First-principles data

With r²SCAN+U, we obtain for Li1 Mn2 O12 P3 (P-1, no. 2) a P–O nearest-neighbor distance of 1.52 Å, a Mn–O nearest-neighbor distance of 1.84 Å and a Li–O nearest-neighbor distance of 1.90 Å.

Calculations on Mn1 N5 Sr5 (C2/m, no. 12) with r2SCAN yield an energy above the convex hull of 0.0 meV/atom, a cohesive energy E<sub>c</sub> of 4.13 eV per atom and a calculated density of 4.02 g cm⁻³.

Calculations on Cu5Au6As (Immm) with r2SCAN yield a N(E<sub>F</sub>) with SOC of 0.29 per eV per atom.

Calculations on Fe5 Mn1 V6 (Immm, no. 71) with r2SCAN yield an atomic volume of 12.9 A^3/atom.

Calculations on Zr4GeC3 (P63/mmc) with r2SCAN yield an unscreened free-electron (Drude) plasma energy of 4.21 eV, a minimum principal-axis bare plasma energy ħω_p,min of 3.86 eV, an energy of the lowest-lying plasmon of 19.45 eV, an opaque-surface solar absorptance α<sub>sol</sub> of 47 %, a daylight transmittance of a 10 nm film of 27 % and a hyperbolic window width of 0.00 eV.

With r2SCAN, we obtain for Ce3 O8 Th1 (Pm-3m, no. 221) a second-order elastic constant C<sub>11</sub> of 364 GPa, a second-order elastic constant C<sub>12</sub> of 107 GPa and a second-order elastic constant C<sub>44</sub> of 57.4 GPa.

With r²SCAN+rVV10, we obtain for K1 O4 P1 Tl2 (Pmn2<sub>1</sub>, no. 31) an energy above the convex hull of 56 meV/atom, a cohesive energy E<sub>c</sub> of 4.46 eV per atom, a calculated density of 6.01 g cm⁻³ and a ΔE<sub>f</sub> with SOC of -1.851 eV per atom.

Calculations on Al2 Si1 Te1 (I-42d, no. 122) with r²SCAN+rVV10 yield a Bader partial charge averaged over Al sites of 1.87 e, a Bader partial charge averaged over Si sites of -2.30 e and a Bader partial charge averaged over Te sites of -1.44 e.

With r2SCAN, we obtain for Sr2NiSn2 (C2/m) a main component V<sub>zz</sub> of the EFG tensor at Ni of 1.01 ×10²¹ V/m², an electric field gradient asymmetry η at the nickel nucleus of 0.34, a Ni NQCC (absolute value) of 3.96 MHz and a max. NQR freq. (Ni) of 2.02 MHz.

With r2SCAN, we obtain for Pd1 S4 Ti2 (C2/m, no. 12) a formation energy from the elements of -1.31 eV per atom.

Calculations on Bi2GaTaO7 (Imma) with r2SCAN yield a main component V<sub>zz</sub> of the EFG tensor at Ga of -4.60 ×10²¹ V/m², an electric field gradient asymmetry η at the gallium nucleus of 0.74, a Ga NQCC (absolute value) of 19.0 MHz, a max. NQR freq. (Ga) of 10.3 MHz, a main component V<sub>zz</sub> of the EFG tensor at Ta of 23.0 ×10²¹ V/m² and an electric field gradient asymmetry η at the tantalum nucleus of 0.27.

With r2SCAN, we obtain for the 237Np Mössbauer spectrum of NpPS (Cm) a mean IS (vs. NpAl<sub>2</sub>) of 20 mm/s.

Calculations on Mg2 Sc2 Tc1 (I4/mmm, no. 139) with r2SCAN yield a σ<sub>abs</sub>/V for a small spherical nanoparticle in water at λ = 400–700 nm of 16 μm²/μm³ and a σ<sub>abs</sub>/V for a small spherical nanoparticle in water at λ = 700–1350 nm of 5.8 μm²/μm³.

Calculations on F6 Ir1 K1 Rb2 (Fm-3m, no. 225) with r2SCAN yield an electron effective mass m* of 2.80 m_e.

With r²SCAN+U, we obtain for Hf1 O7 Si2 V1 (C2, no. 5) an average spin moment per V atom including induced moments of 3 μB.

With r2SCAN, we obtain for Al4 Ba3 Ga2 (C2/m, no. 12) a second-order elastic constant C<sub>46</sub> of -6.3 GPa.

Calculations on SmBi (Fm-3m) with r²SCAN+rVV10 yield a plasma frequency of 2.37 eV, a root mean square (RMS) electron velocity on the Fermi surface of 7.62 ×10⁵ m/s and a product of resistivity and mean free path of 67.9 ×10⁻¹⁶ Ω m².

Calculations on In3 Sn1 Sr1 (Cmcm, no. 63) with r2SCAN (remark: elastically unstable) yield a second-order elastic constant C<sub>44</sub> of 14.0 GPa, a second-order elastic constant C<sub>55</sub> of -7.2 GPa and a second-order elastic constant C<sub>66</sub> of 1.5 GPa.

With r2SCAN, we obtain for La1 O6 Sb1 Ti1 (Pna2<sub>1</sub>, no. 33) a VB1–VB2 splitting of 0.00 eV.

With HSE06, we obtain for Fe3 Ir2 (C2/m, no. 12) a computed bandgap energy of 0.00 eV.

Calculations on Hf2 Ni9 Zr1 (P4/mmm, no. 123) with r2SCAN yield a N(E<sub>F</sub>) with SOC of 0.15 per eV per atom and a cohesive energy E<sub>c</sub> including the spin-orbit interaction of 5.34 eV per atom.

Calculations on I5 In4 Rb1 (I4/m, no. 87) with r²SCAN+rVV10 yield a conduction-band effective mass parallel to the ab plane of 0.49 m_e and a c-axis electron effective mass of 0.29 m_e.

Calculations on Ta4IrC2 (Cmcm) with r2SCAN yield a tantalum 5d occupation number per atom of 3.8, an occupied Ta 5d band center relative to the Fermi level of -3.65 eV, an iridium 5d occupation number per atom of 7.8, an occupied Ir 5d band center relative to the Fermi level of -3.85 eV, a carbon 2p occupation number per atom of 3.4 and an occupied C 2p band center relative to the Fermi level of -4.86 eV.

With r2SCAN, we obtain for K<sub>2</sub>H<sub>2</sub>P<sub>2</sub>O<sub>6</sub>·H<sub>2</sub>O (P2<sub>1</sub>/c, no. 14) a H–O nearest-neighbor distance of 0.97 Å, a P–O nearest-neighbor distance of 1.50 Å and a K–O nearest-neighbor distance of 2.72 Å.